Simulation summary

When MoN2F4 (P-1) (under uniaxial strain of +0.8% in the [100] direction) is calculated with r²SCAN+rVV10, the average volume per atom is 16 A^3/atom. When Y2PdAg (P4/mmm) is calculated with DFT-r2SCAN, the resistivity ρ at 300 K is 18 μΩ cm. When Ge2SSe3 (P-1) is calculated with MS1, the DOS near EF (about ±0.4 eV) is 0.278 states/eV per atom. When CsCaCO3F (P-6m2) is calculated with evGW0@r²SCAN, the calculated Eg^dir is 7.202 eV. When SrHfSb (I4/mmm) is calculated with SG4, the B0 is 47 GPa. When Ga6N2P3As (P3m1) is calculated with DFT (LDA), the average volume per atom is 17 A^3/atom. When YHBr2 (P63/mmc) is calculated with CAM-B3LYP, the calculated Eg^dir is 7.618 eV. When Hf2NbMo3 (R-3m) is calculated with OFR2, the ΔEf is -0.1 eV per atom. We ran DFT-PBEsol on TlZnInCl6 (P312) and found that its B0 is 22 GPa. We ran r²SCAN+D4 on KLiZn3O4 (Cm) (remark: doubtful: it includes the strain energy of another functional's geometry) and found that its ΔEf is -1.7 eV per atom. When Ga2Al3N5 (I4/mmm) (at 8 GPa) is calculated with WC, the average volume per atom is 9 A^3/atom. When Sr2SiS4 (P21/m) is calculated with DFT-HSE06 (remark: without LO-TO splitting), the highest-frequency Γ mode without LO–TO splitting is 554 cm⁻¹. When Sn2PtS3Se3 (P3m1) (+2.4% uniaxial strain along [0001], other dimensions held) is calculated with mTASK, the calculated Eg^dir is 1.973 eV. When Cs2MgH4 (I4/mmm) is calculated with r²SCAN+SOC, the calculated Eg^dir is 3.727 eV. When scandium sesquisulfide (C2/c) is calculated with PET-OMat-S+D3(BJ) (machine-learned potential), the orientation-averaged phonon thermal conductivity at 300 K is 5.864 W/(m·K) and the average κL at 300 K (isotopically pure) is 5.886 W/(m·K). We ran DFT-PBEsol on RbMg4P2Bi (P4/mmm) and found that its lowest optical phonon frequency at Γ (imaginary shown as negative) is 23.24 cm⁻¹. We ran DFT-PBEsol on NaSbTe2 (C2/m) (remark: doubtful: it relaxed to a cell whose proportions differ from the given one's by over 8%) and found that its maximum zone-centre phonon frequency ω_max of the modelled cell is 163.8 cm⁻¹. We ran DFT-HSE06 on Sc3Zn2Ga (P-3m1) (+1.6% biaxial strain parallel to (0001)) (remark: without LO-TO splitting) and found that its highest-frequency Γ mode without LO–TO splitting is 234 cm⁻¹. When NaAsTe2 (R-3m) is calculated with vdW-DF-cx (remark: without LO-TO splitting), the highest-frequency Γ mode without LO–TO splitting is 197 cm⁻¹. We ran DFT-HSE06 on Zr2SnN (P63/mmc) and found that its ΔEf is -1.2 eV per atom. We ran DFT-PBEsol on Ba2ScBiO6 (R-3) and found that its average volume per atom is 15 A^3/atom. We ran PET-MAD-S 1.6 (machine-learned potential) on HfPdCu (I4mm) and found that its average volume per atom is 16 A^3/atom. We ran HSE06+D3(BJ) on TiMo3S6Te2 (P3m1) (+1.5% biaxial strain parallel to (0001)) and found that its average volume per atom is 19 A^3/atom. We ran DFT-r2SCAN on Ag2CdGeS2Te2 (Fmm2) and found that its unit-cell edge length a is 8.298 Å, its cell length b is 8.723 Å, its c-axis length is 12.09 Å, its theoretical density is 5.464 g/cm³ and its mean NN distance is 2.463 Å. We ran PET-OMat-S (machine-learned potential) on MnFe2 (Cmcm) and found that its lowest optical phonon frequency at Γ (imaginary shown as negative) is 152.9 cm⁻¹. We ran DFT-PBEsol on Si2Ge3C (Imm2) (+1.5% shear deformation between [010] and [100]) and found that its lowest optical phonon frequency at Γ (imaginary shown as negative) is 88.82 cm⁻¹. When InGaO3 II is calculated with DFT-HSE06, the calculated band gap is 3.2 eV. In the lab, InGaO3 (β-Ga2O3 type, C2/m) shows a band gap of 3.3 eV (approximate). We ran PBEsol+D3 on CsRb2SbF6 (R3) and found that its average volume per atom is 21 A^3/atom. When Ni2AuIn (P4/mmm) is calculated with optPBE-vdW, the VRH shear modulus G is 53.56 GPa, the isotropic Young's modulus in the Voigt–Reuss–Hill (VRH) scheme is 142.1 GPa, the C11 is 201.0 GPa, the C12 is 97.48 GPa, the C13 is 116.0 GPa and the C33 is 169.4 GPa. When cuprite copper(I) oxide is calculated with BLYP, the calculated band gap is 0.5 eV. In the lab, it shows a band gap of 2.1 eV (298 K). We ran PET-OMat-S (machine-learned potential) on La2TiNbGe2 (P-4m2) and found that its C44 is 27.87 GPa, its Hill-averaged Poisson ratio is 0.319, its aggregate compressional wave velocity VP is 3.868 km s⁻¹, its shear sound speed (polycrystalline) is 1.995 km s⁻¹ and its Debye temperature from elastic constants is 230.0 K. When ZrTi4VN6 (R3) is calculated with PET-OMat-S (machine-learned potential), the ΔEf is -1.6 eV per atom.